Computed values

1. BiIn2SbO8 (Immm, No. 71): DFT-PBEsol highest Γ-point phonon frequency of the simulation cell 705.4 cm-1, alloy formation enthalpy from the Cmmm parent compounds InBiO4 and InSbO4 2.192 meV atom⁻¹